Computed values

Task: estimate the r2SCAN result for HfNiZn11 (#2).
Answer: density of states within about 0.4 eV of the Fermi level 0.296 states/eV per atom

Task: estimate the HSE06 result for Pd replacing Cu (Pd_Cu) in BaCu2Al3 (#191) (1 out of 12).
Answer: density of states within about 0.4 eV of the Fermi level 0.306 states/eV per atom

Q: What does HSE06 give for SrRu2IrGa4 (#166)?
A: The density of states within about 0.4 eV of the Fermi level is 0.389 states/eV per atom.

Q: What does LDA give for Pb replacing Mg (Pb_Mg) in MgAg2Zn (#225) (1 out of 8)?
A: The density of states within about 0.4 eV of the Fermi level is 0.255 states/eV per atom.

Task: estimate the r2SCAN result for Zr replacing Ga (Zr_Ga) in chromium gallium carbide MAX phase (#194) (doped with 25% zirconium).
Answer: density of states within about 0.4 eV of the Fermi level 0.824 states/eV per atom

Q: What does AM05 give for Ni3Ag6In2 (#12)?
A: The density of states within about 0.4 eV of the Fermi level is 0.534 states/eV per atom.

Q: What does HSE12s give for a neutral Al-on-Rh antisite (Al_Rh) in Hf3Rh2PdAl3 (#157) (supercell size: 27 atoms)?
A: The density of states within about 0.4 eV of the Fermi level is 0.320 states/eV per atom.

Task: estimate the HSE06 result for Co3NiGe8 (#5).
Answer: density of states within about 0.4 eV of the Fermi level 0.239 states/eV per atom

Q: What does HSE06 give for Ag replacing Al (Ag_Al) in triiron aluminide (#225) (doped with 25% silver)?
A: The density of states within about 0.4 eV of the Fermi level is 0.395 states/eV per atom, the spin polarisation near the Fermi level is -39.85 %, the net spin moment of the cell is 32.65 μB and the largest spin moment on one atom is 2.987 μB.

Task: estimate the PBEsol result for Co replacing Pt (Co_Pt) in PtNi3GeSi3 (#146) (1 out of 4).
Answer: density of states within about 0.4 eV of the Fermi level 0.391 states/eV per atom

Task: estimate the r2SCAN+rVV10 result for NbMo2CrN4 (#156).
Answer: density of states within about 0.4 eV of the Fermi level 0.493 states/eV per atom

Task: estimate the r2SCAN result for Pb replacing Sn (Pb_Sn) (next to 3 Ge and 1 Sn) in Sn5SiGe6 (#1) (1 out of 10).
Answer: density of states within about 0.4 eV of the Fermi level 0.087 states/eV per atom

Task: estimate the MS-PBEl result for AgMnSnSe4 (#74).
Answer: density of states within about 0.4 eV of the Fermi level 0.306 states/eV per atom, spin polarisation near the Fermi level 17.02 % and largest spin moment on one atom 3.399 μB

Q: What does r2SCAN+SOC give for a neutral Mg interstitial (Mg_i) in Ba2MgAu4Ge3 (#115) (supercell size: 30 atoms)?
A: The density of states within about 0.4 eV of the Fermi level is 0.367 states/eV per atom.

Q: What does r2SCAN+SOC give for a neutral Ti-on-Al antisite (Ti_Al) (site 1 of 2) in Ti2TaRu6Al3 (#164) (supercell size: 36 atoms)?
A: The density of states within about 0.4 eV of the Fermi level is 0.578 states/eV per atom.

Task: estimate the r2SCAN+rVV10+SOC result for the neutral N vacancy (V_N) (site 1 of 2) in Zr8Al2C3N3 (#164) (supercell size: 48 atoms).
Answer: density of states within about 0.4 eV of the Fermi level 0.311 states/eV per atom

Q: What does LDA give for YSc6Se7S (#25) (far configuration)?
A: The density of states within about 0.4 eV of the Fermi level is 0.452 states/eV per atom.

Task: estimate the PBEsol result for ScIrGa2 (#11).
Answer: density of states within about 0.4 eV of the Fermi level 0.563 states/eV per atom

Q: What does HSE06 give for Mg2RuCoSb2 (#15)?
A: The density of states within about 0.4 eV of the Fermi level is 0.375 states/eV per atom and the spin polarisation near the Fermi level is -5.49 %.

Q: What does HSE06 give for the neutral Ga vacancy (V_Ga) in Sc8AgGa2 (#12) (supercell size: 33 atoms)?
A: The density of states within about 0.4 eV of the Fermi level is 0.775 states/eV per atom.

Task: estimate the PBEsol result for Al replacing Ga (Al_Ga) in Mg2RhGa (#194) (1 out of 8).
Answer: density of states within about 0.4 eV of the Fermi level 0.517 states/eV per atom

Q: What does r2SCAN+D3(BJ) give for TaMo2Se4S2 (Cm)?
A: The density of states within about 0.4 eV of the Fermi level is 0.325 states/eV per atom and the energy of mixing from TaMo2Se6 and TaMo2S6 in the Cm structure is -2.955 meV/atom.

Task: estimate the HSEsol result for Na replacing Ta (Na_Ta) in CuAl2-type Ta2Ni (1 out of 16).
Answer: density of states within about 0.4 eV of the Fermi level 0.656 states/eV per atom

Task: estimate the WC result for a neutral As-on-Se antisite (As_Se) in La4As3Se (#13) (supercell size: 32 atoms).
Answer: density of states within about 0.4 eV of the Fermi level 0.254 states/eV per atom